Computed values

| crystal | symmetry | system | method | remark | result |
|---|---|---|---|---|---|
| H–Si bond cleavage in adsorbed SiH on Mo(110), leaving H* and Si* | - | - | r2SCAN+rVV10//rev-vdW-DF2 | not checked against measurements | reaction energy at infinite separation of the adsorbed species -0.38 eV |
| beta-Si3N4 | P6_3/m | As substitutional on N, 6h N site, charge +2, As relaxed off the site, like an interstitial beside a vacancy, no free-carrier scattering, 1e20 defects/cm³ | r2SCAN + T-matrix and Boltzmann transport | this method missed its lab check on dopants that give free carriers; the defect's scattering is probably a little low; this method makes the pure crystal's conductivity far too high | in-plane (⊥ c) lattice thermal conductivity at 300 K 45.9 W/(m K); κ_ph(300 K) along c 74.0 W/(m K) |
| V | Im-3m | - | r²SCAN | not checked against measurements | G/A (ballistic) across (001) 2.19 ×10¹⁵ S/m²; G/A (ballistic) across (110) 2.10 ×10¹⁵ S/m²; G/A (ballistic) across (111) 2.10 ×10¹⁵ S/m²; mean ballistic G/A, averaged over all planes 2.13 ×10¹⁵ S/m² |
| the asymmetric 50° grain boundary (-3 0 1)/(-5 -1 8) in C11b WSi2 | - | - | r²SCAN | not checked against measurements; a lower structure may exist | GBE 2.32 J/m² |
| reaction HfF4(g) + Si2H6(g) → Hf(SiH3)F3(g) + SiH3F(g) | - | - | PBE0-D3(BJ)//ωB97X-D3(BJ) | not checked against measurements | activation enthalpy at 298 K relative to the separated reactants on the singlet surface 132.0 kJ mol⁻¹ |
| a free-standing (001) film of 12 cation layers cut from polar orthorhombic (Pca21) Hf0.5Zr0.5O2 | - | polar axis c, Hf and Zr in alternate planes, with 1 × (OH⁻ added on the positive face and H⁺ added on the negative face) per 26 Å² cell | r2SCAN+rVV10 | not checked against measurements | projection of the mid-slab polar displacement onto its bulk direction, normalized by the bulk magnitude 108 %; absolute in-plane polar displacement of the cations with respect to the anions at mid-film 0.002 Å; relative cation–anion displacement at the centre of the film (positive for cations shifted towards the positive surface) 0.313 Å |
| initially unpassivated ruthenium (0001) surface with nitrogen adsorbed to an areal density of 4.0 atoms/nm² | - | 0.76 nm² cell | r2SCAN+rVV10 | from a provisional projection | mean N-Ru ICOHP (added N bonded to 3 Ru, in an hcp hollow) -5.02 eV; mean N-Ru bond order ICOBI (added N bonded to 3 Ru, in an hcp hollow) 0.74 |
| zinc-blende GeSi | - | Fe substitutional on Si | DD-RSH-CAM | a further charge may be stable; this method missed its lab check | highest stable charge state 0.00 e |
| reaction Ta(N(CH3)2)* → Ta(CH3NCH2)* + H* on Al-terminated Al3Ta(110) | - | - | RPBE//rev-vdW-DF2 | this method puts whole depositions too far uphill | reaction energy at infinite separation of the adsorbed species 0.72 eV |
| tin-doped wurtzite Zn0.67Mg0.33O (4.17% of the cation sites) with 4.17% compensating cation vacancies | - | stress-free, one quasi-random Zn28Mg16Sn2O48 cell | PBEsol | not checked against measurements | open-circuit LA velocity along c, v_L^D 5.51 km/s |
| amorphous SiO2 surface bearing 4.1 OH groups per nm² | - | reaction C3H9OSi* + H* → C3H10OSi at a full inhibitor layer of (diethylamino)trimethylsilane (bound by SiMe3(NEt2) + H* → SiC3H9* + C4H11N; 2.8 per nm²), 1.45 nm² cell | ωB97M-V//r2SCAN+rVV10 | r2SCAN+rVV10 missed its lab check on layers' densities and losses; one patch of a glass that a learned potential made; the slab has a lower form | reaction energy to the adsorbed products 1.45 eV; reaction energy with products at infinite separation 2.17 eV; energy cost of desorbing the volatile by-product 0.72 eV |
| Al(acac)Cl2 adspecies on the (110) surface of Al/Ir-terminated IrAl | - | acac: acetylacetonate | rev-vdW-DF2 | some starts fell apart, so it may be short-lived | shortest adsorbate-surface Al-Al bond length 3.13 Å; shortest adsorbate-to-substrate C–Ir bond distance 2.16 Å; shortest adsorbate-to-substrate O–Al bond distance 1.90 Å; shortest adsorbate-to-substrate Cl–Ir bond distance 2.64 Å; longest carbon-carbon bond length in the adsorbate 1.52 Å; intra-adsorbate Al–O bond length 1.80 Å |